Calculated properties

With LAK on r2SCAN geometries, we obtain for the O atom (of those within 4 Å) whose 1s level changes most at an O vacancy holding one H (charge +1) in amorphous indium gallium oxide with an atomic In:Ga ratio of 1:5 (remark: such values missed their lab check; a learned potential made the glass; some sites include a lasting rearrangement of the glass) a size of the quadrupole coupling C_Q of ¹⁷O (mean over 6 sites) of 4.06 MHz, a size of the quadrupole coupling C_Q of ¹⁷O (lowest of 6 sites) of 1.72 MHz, a size of the quadrupole coupling C_Q of ¹⁷O (highest of 6 sites) of 5.31 MHz and a scatter (1σ) of the size of the quadrupole coupling C_Q of ¹⁷O (over 6 sites) of 1.40 MHz. With DD-PBE0 on HSE06 geometries, we obtain for an O interstitial in ZnGaInO4 (P2/m) (Ga and Zn ordered in rows, charge -1, spin 1/2, about Cs symmetry, nucleus: In with 7 O at 2.17 to 2.36 Å, 3.94 Å from the atom with the most spin) (remark: this charge is never the stable one; the state is in doubt) a quadrupole coupling eQVzz/h of ¹¹⁵In of 183 MHz and a net spin on the atom (in its Voronoi cell) of -0.001 electrons. With ωB97M-V/SMD//B3LYP-D4, we obtain for the aqueous cleavage of the Si-C bond of Si(OH)3-CH2OH (a cluster model of a low-k film, as made or after a plasma) by F⁻ (3 further explicit waters, etchant at 1 mol/L, associative path) (remark: this method missed its lab check) a Gibbs energy barrier at 25 °C (largest rise from the reactants or any minimum reached first) of 139.5 kJ/mol, a log10 of the Eyring rate per bond in s⁻¹ (25 °C, 1 mol/L of etchant) of -11.6 and a log10 of the second-order Eyring rate constant per bond in L mol⁻¹ s⁻¹ (25 °C, dilute limit) of -11.6. Calculations on [ZrCl2(OH)3(H2O)]− in water (octahedral, singlet) with ωB97M-V/SMD//B3LYP-D4 with no outer waters yield a HOMO energy of -9.620 eV, a LUMO energy (may be a diffuse state) of 0.613 eV, a continuum solvation energy of -295.8 kJ/mol and a dipole moment (about the center of mass) of 7.35 D. Calculations on an As atom (in AsH2; bonded to 2 H, and to Si of the surface) of reacted AsH3 (split into AsH2 (on Si) and H (on Si)) on unpassivated silicon (100) in the p(2×2) tilted-dimer structure (coverage 0.85 per nm²) with r2SCAN ΔSCF on r2SCAN+rVV10 geometries (remark: not checked against measurements; other products may be lower) yield a core-level As 3d5/2 binding-energy shift (relative to As bonded to 3 H in gaseous AsH3) of -2.53 eV, an initial-state part of the As 3d5/2 shift (relative to As bonded to 3 H in gaseous AsH3) of 0.19 eV and a final-state (screening) part of the As 3d5/2 shift (relative to As bonded to 3 H in gaseous AsH3) of -2.72 eV. Calculations on the reaction Al* + 3 F* + 3 Si(CH3)3(OCH3)(g) → Al vacancy + Al(OCH3)3(g) + 3 SiF(CH3)3(g) at a top Al atom (originally bonded to 4 F and 2 O) on amorphous-state AlOF (in a rebuilt form of the surface, 1.39 nm² cell) with ωB97M-V//r2SCAN+rVV10 (remark: r2SCAN+rVV10 missed its lab check on which materials etch; one site of one small amorphous model) yield an overall reaction energy per atom removed of 5.35 eV. Calculations on a Ga atom (bonded to 5 O; 3.88 Å from the defect) at interstitial H (charge -1; as a hydroxyl; nearest metals Ga at 2.5 Å, Ga at 2.6 Å, Ga at 2.6 Å, In at 2.7 Å and Ga at 3.4 Å) in amorphous In-Ga-Zn oxide (In:Ga:Zn = 1:2:1) with DFT (r2SCAN) (remark: such values missed their lab check; a learned potential made the glass; metals trap two of the electrons, and in HSE06 such forms are almost never as stable as charge +1; includes a lasting rearrangement of the glass; the sign means little, as η is near 1) yield a quadrupole coupling C_Q of ⁷¹Ga of 10.1 MHz and a field-gradient asymmetry η of 0.99. With r2SCAN on r2SCAN+rVV10 geometries, we obtain for a C atom (bonded to 2 H, O and C) of gaseous 1-methoxy-2-methyl-2-propanol (Hmmp) (isolated molecule) a Bader charge of C (ground state) of 0.51 e and a Bader charge of C (with the core hole, counting its charge) of -0.56 e. Calculations on a single interstitial Cu atom in a-In2O3 (charge +2, Fermi level at mid-gap, mean over cells' lowest sites) with PBEsol on r2SCAN geometries (remark: not checked against measurements; a learned potential made the glass) yield a solution energy (against bulk Cu) of -1.08 eV and a solution energy (against a free Cu atom) of -5.16 eV. With r2SCAN ΔSCF, we obtain for interstitial H next to interstitial N in wurtzite GaN (P63mc) (charge 0, atom: N with 1 N at 1.44 Å and 2 Ga at 1.86 Å, bonded to the defect's own N) (remark: such values missed their lab check) a core-level N 1s binding-energy shift (relative to the perfect crystal) of -0.07 eV, an initial-state part of the N 1s shift (relative to the perfect crystal) of -0.48 eV and a final-state (screening) part of the N 1s shift (relative to the perfect crystal) of 0.41 eV. Calculations on surface decomposition of SiI3* to SiI2* + I* on the Si termination of CoSi2(111) with rev-vdW-DF2 (remark: this method missed its lab check) yield an activation barrier from the adsorbed reactant of 0.04 eV. With TASK on r2SCAN geometries, we obtain for GaAs (F-43m) at a substitutional Cd doping level of 6.9×10²⁰ cm⁻³ (Ga-site dopant fraction x = 3.12%) (periodic array of neutral dopants, at the undoped r2SCAN lattice, no spin-orbit coupling) (remark: not checked against measurements) a band velocity relative to the undoped band's (corrected for the array's band folding, at the Fermi surface) of 0.97, a spectral weight kept by the unfolded band (at the Fermi surface) of 86 %, a share of the band on Cd (at the Fermi surface) of 4.0 % and a share of the band on the replaced atom before doping (at the Fermi surface) of 0.8 %. With RPBE ΔSCF on r2SCAN+rVV10 geometries, we obtain for a C atom (bonded to H and 2 C, and to 2 Ru of the surface; one of 2 alike) of intact adsorbed (2,4-dimethylpentadienyl)(ethylcyclopentadienyl)ruthenium on bare Ru(0001) slab (coverage 0.99 per nm²) (remark: its lab check passed, but had no case like this; partly dissociated, with a bond stretched by over 18%) a core-level C 1s binding energy (from the Fermi level, calibrated to one measured line) of 284.72 eV. With HSE06 on r2SCAN geometries, we obtain for an O atom (neighbours Zn at 1.95 Å (which has 4 O), Ga at 1.97 Å (6 O), Zn at 2.03 Å (4 O), In at 2.24 Å (6 O); 2.54 Å from the defect) at interstitial H (charge 0; as H on metal; nearest metals Zn at 2.0 Å, Zn at 2.1 Å, Ga at 2.8 Å, Zn at 2.9 Å and Ga at 3.0 Å) in amorphous oxide with a metal composition of In:Ga:Zn = 2:2:1 (remark: a learned potential made the glass; this form is never the stable one in HSE06) an isotropic ¹⁷O hyperfine coupling of -32.7 MHz, a principal ¹⁷O hyperfine value (smallest in size) of -22.7 MHz, a principal ¹⁷O hyperfine value (middle in size) of -22.8 MHz and a principal ¹⁷O hyperfine value (largest in size) of -52.7 MHz. With DFT (PBEsol), we obtain for LaSi2 (I41/amd) (remark: not checked against measurements) a Schottky defect formation energy per formula unit (defects far apart) of 2.97 eV, an antisite pair formation energy (defects far apart) of 7.06 eV, a La Frenkel pair formation energy (defects far apart) of 8.43 eV and a Si Frenkel pair formation energy (defects far apart) of 3.32 eV. Calculations on an O vacancy defect paired with an O vacancy defect in wurtzite ZnO (P63mc) (net spin 1 μB at charge +1 and 0 μB at charge 0) with DFT (r2SCAN) (remark: one charge is never the lowest (negative U); the pair isn't bound at some charges; such values missed their lab check) yield a relaxation energy (charge +1, from the geometry of charge 0) of 0.77 eV, a Huang Rhys factor (charge +1, from the geometry of charge 0) of 46, an effective phonon energy (charge +1, along the +1/0 configuration coordinate) of 13 meV, a relaxation energy (charge 0, from the geometry of charge +1) of 0.94 eV, a Huang Rhys factor (charge 0, from the geometry of charge +1) of 42 and an effective phonon energy (charge 0, along the +1/0 configuration coordinate) of 19 meV.